Calculated properties

GaN in P63mc, recoiling N atom, wurtzite structure, bonded to 4 Ga, 192-atom cell at 0 K, kicked about 3° off [11-20], 38° from pointing at a bonded neighbour, on a line that passes 0.2 Å from the N atom 3.2 Å ahead, one trajectory after a recoil of 15.7 eV by r2SCAN molecular dynamics => PKA displacement magnitude Δr(t = 293.84 fs) 2.35 Å
InGaZnO₄ (IGZO), O primary knock-on atom (PKA), layered, Ga/Zn-ordered structure, axes b < a < c, bonded to 2 Ga and 2 Zn, 182-atom cell at 0 K, kicked about 3° off [010], 33° from pointing at a bonded neighbour, on a line that passes 0.2 Å from the O atom 3.3 Å ahead, one trajectory after a recoil of 17.2 eV by r2SCAN molecular dynamics (remark: may be off, as a trajectory didn't conserve energy well) => PKA displacement magnitude Δr(t = 314.51 fs) 3.84 Å, PKA displacement magnitude Δr(t = 468.26 fs) 3.73 Å